DFT results

Formula, Symmetry, Theory, Net magnetic moment [μB per atom]
Tl3LaO6, "P21/m, no. 11", r2SCAN, 0.00